Within RPBE on r²SCAN geometries, an extra La atom in amorphous Ru46W28N26 (relaxed from the largest voids, mean over sites) (remark: the same calculation in r2SCAN missed its lab check; a learned potential made the glass; an estimate, as the glass settled further at some sites; a lower path may be missing; single hops understate the barrier to diffusion) is found to have a solution energy at the easiest hop's saddle (against bulk La) of 1.26 eV.
interstitial Re in amorphous W₂N (relaxed from the largest voids, mean over sites) was studied in RPBE on r²SCAN geometries (remark: the same calculation in r2SCAN missed its lab check; a learned potential made the glass; an estimate, as the glass settled further at some sites; the glass settled further at some sites; single hops understate the barrier to diffusion), where its solution energy at the easiest hop's saddle (against bulk Re) equals 2.82 eV.